Simulation summary

r2SCAN predicts that the point defect Bi_Mn (site 1 of 2) in Cs2Mn3Se4 [Ibam, orthorhombic] (1 of 12 replaced) (remark: not the ground state) has a net magnetic moment of the simulation cell (spin only) of 54 μB and a largest single-site spin moment (m_max) of 4.530 μB.

r2SCAN-L gives the neutral point defect V_S (site 2 of 3) in ZrS2 [C2/m, monoclinic] (periodic cell with 36 atoms) (remark: doubtful: the moment doesn't fit the electron count, so bands are partly filled on this k-mesh) a net magnetic moment of the simulation cell (spin only) of 1 μB and a largest single-site spin moment (m_max) of 0.193 μB.

HSE06 predicts that the point defect Bi_Si in Co3Al3Si [R-3m, rhombohedral] (1 of 4 replaced) (remark: doubtful) has a net magnetic moment of the simulation cell (spin only) of 7.417 μB.

N12 gives the point defect Cr_Bi in BGO (Bi4Ge3O12) (1 of 8 replaced) a net magnetic moment of the simulation cell (spin only) of 3 μB and a largest single-site spin moment (m_max) of 2.734 μB.